Calculated properties

Q: What does r2SCAN0 give for trigonal Ba2 F6 Hg1 (P-3m1)?
A: The volume is 16.2 Å³ per atom.